DFT results

According to DD-PBE0 on HSE06 geometries, a Ca–Mg defect pair (CaAl–MgAl) in 2H-AlN (charge 0, spin 1, about Cs symmetry, nucleus: Al with 4 N at 1.87 to 1.88 Å, 4.86 Å from the atom with the most spin, mean of 2 alike) (remark: the ground state is unsure; the isotropic part lacks core polarization) has an isotropic hyperfine parameter a for ²⁷Al of -13.9 MHz and a b(²⁷Al) = (A∥ − A_iso)/2 of 0.47 MHz.